fcc Rh Σ3(112)[1-10] symmetrical tilt grain boundary with F solute (replacing Rh at the most open boundary site, coverage of one solute atom per 0.71 nm²) was studied in DFT (r2SCAN) (remark: this method missed its lab check), where its ΔE_seg (bulk Rh substitutional reference, negative = exothermic segregation) equals -1.05 eV.